Simulation summary

| formula | case | method | remark | reaction energy of the ligand's uptake [eV] |
|---|---|---|---|---|
| bare amorphous Al2O3 surface | reaction Al* + Hacac(g) → Al(acac)* + H* (on O) at a top Al atom (originally bonded to 3 O), 1.11 nm² supercell | HSE06-D3(BJ)//r²SCAN+rVV10 | not checked against measurements; one patch of a glass that a learned potential made | -3.08 |
| HfF4(100) | reaction Hf(C2H5)2* + F* + Zn(C2H5)2(g) → Hf(C2H5)3* + ZnF(C2H5)(g) at a top Hf atom (originally bonded to 6 F), 1.52 nm² cell | HSE06-D3(BJ)//r²SCAN+rVV10 | not checked against measurements | 1.73 |
| fluorinated bixbyite In2O3(111) with 3.4 F/nm² | reaction InBr2* + F* + SiBr4(g) → InBr3* + SiFBr3(g) at a top In atom (originally bonded to 3 O and 3 F), 1.78 nm² supercell | RPBE//r²SCAN+rVV10 | not checked against measurements; a state may be metastable | -0.60 |
| a-HfO2 with 6.7 F/nm² | reaction Hf* + F* + HCl(g) → HfCl* + HF(g) at a top Hf atom (originally bonded to 5 F and 1 O), 1.19 nm² supercell | rev-vdW-DF2//r²SCAN+rVV10 | not checked against measurements; one patch of a glass that a learned potential made; the surface is metastable, as it has a lower form | 0.25 |
| fluorinated m-HfO2(-111) with 18.3 F/nm² | reaction HfBr3* + F* + HBr(g) → HfBr4* + HF(g) at a top Hf atom (originally bonded to already come out onto the surface, 6.3 Å from its site, and has 6 F), restructured surface, 1.31 nm² supercell | rev-vdW-DF2//r²SCAN+rVV10 | not checked against measurements; a state may be metastable; the surface has many rebuilt forms, and lower ones may exist; the surface is metastable, as it has a lower form | 0.52 |
| HfF4 surface with (100) orientation | reaction Hf* + F* + SiI4(g) → HfI* + SiFI3(g) at a top Hf atom (originally bonded to 6 F), 1.52 nm² supercell | ωB97M-V//r²SCAN+rVV10 | not checked against measurements | -0.19 |
| amorphous AlF3 (a-AlF3) | reaction Al* + F* + SiBr4(g) → AlBr* + SiFBr3(g) at a top Al atom (originally bonded to 5 F), 1.39 nm² supercell | r²SCAN+rVV10 | not checked against measurements; one site of one small amorphous model | -0.18 |
| F-terminated β-Ga2O3(010) (11.6 F/nm²) | reaction GaI2* + F* + SiI4(g) → GaI3* + SiFI3(g) at a top Ga atom (originally bonded to 3 F and 2 O), 1.37 nm² supercell | HSE06-D3(BJ)//r²SCAN+rVV10 | not checked against measurements; a state may be metastable; the surface is metastable, as it has a lower form | -0.78 |
| β-ZrF4(100) with one added ZrF4 unit | reaction Zr(Me2amd)2* + F* + H(Me2amd)(g) → Zr(Me2amd)3* + HF(g) (Me2amd = N,N'-dimethylacetamidinate) at the added Zr atom (originally bonded to 6 F), 1.54 nm² cell | HSE06-D3(BJ)//r²SCAN+rVV10 | not checked against measurements; a state may be metastable | 0.82 |